DFT results

m-HfO2, nearest-neighbor Al_Hf–Lu_Hf pair, charge -2, atom: Lu with 7 O at 2.14 to 2.41 Å, part of the defect | r2SCAN ΔSCF (remark: such values missed their lab check, which had only other elements) | Lu 4d XPS chemical shift vs. Lu on the Hf site (q = -1): 0.02 eV | Lu 4d BE shift due to initial-state effects, relative to the Lu-on-Hf defect at q = -1: -0.01 eV | core-hole screening contribution to the Lu 4d binding-energy shift with respect to substitutional Lu_Hf with charge -1: 0.03 eV